Simulation summary

Q: What does HSE06 (relaxed in HSE06) give for substitutional Cl on the O site in amorphous Ga-Zn-O (Ga:Zn = 1:1) (Fermi level at E$_{c}$, μ referenced to ½E[Cl$_{2}$] and ½E[O$_{2}$]) (remark: a learned potential made the glass; not checked against measurements; some of its traps are shallow in r2SCAN, and may ionise in a larger cell)?
A: The site-to-site standard deviation of the formation energy in charge state -1 is 0.44 eV.

Task: estimate the harmonic transition-state theory on RPBE//rev-vdW-DF2 result for the reaction Ir(Me-amd)(CO)2* → Ir(CO)2* + Me-amd* on Ir(111) precovered with 15.5 Zn per nm² (1.61 nm² cell, Me-amd: N,N'-dimethylacetamidinate) (remark: DFT didn't follow the whole path; may be too fast, as any rise to the separated fragments isn't counted; the reactant is unbound in this method, so this means little).
Answer: log10 of the forward rate coefficient in s⁻¹ at 200 °C 8.4, log10 of the forward rate coefficient in s⁻¹ at 300 °C 9.2 and log10 of the forward rate coefficient in s⁻¹ at 400 °C 9.7